## SnSiC2 [P-4m2], +1.6% biaxial strain in the (001) plane
PBE results
cell length a: 3.380 Å
c-axis lattice parameter: 4.700 Å
calculated density: 5.282 g/cm³
average distance from each atom to its closest neighbor: 2.010 Å
shortest Si nearest-neighbour distance: 1.956 Å
distance from Si to its farthest first-shell neighbor: 1.956 Å

## AlBN2 [Amm2]
rev-vdW-DF2 results
volume: 10.7 Å3/atom

## LiHTa2O6 [R3]
SevenNet-l3i5 (machine-learned potential) results
formation enthalpy: -2.22 eV/atom

## Sn4S3Se5 [P3m1]
LDA results
volume: 22.8 Å3/atom

## MoFeB [Fmmm]
LDA results
remark: doubtful: it includes the strain energy of another functional's geometry
formation enthalpy: -0.21 eV/atom

## MoWP2I2 [P-6m2], pressure: 4 GPa
PBEsol results
near-Fermi-level density of states (DOS, window half-width ≈ 0.2 eV): 0.552 states/eV per atom

## Na2TaAsO6 [R-3]
r2SCAN results
volume: 10.5 Å3/atom

## Ruddlesden-Popper Sr2ZrO4 [I4/mmm], -1.5% biaxial strain in the (001) plane
PBEsol results
computed direct band gap: 3.402 eV